Formula & Symmetry & System & Theory & Result \\
\hline
Ba2Ta2O7 & Imma & +1.2% shear strain between [001] and [010] & HSE06 & calculated minimum direct band gap 4.755 eV; E_strain 0.673 meV atom⁻¹; shear stress 1.219 GPa \\
ordered MgSe0.5Te0.5 & #122 & +2.4% biaxial (001) strain at constant perpendicular cell length & PBEsol+SOC & calculated minimum direct band gap 1.833 eV \\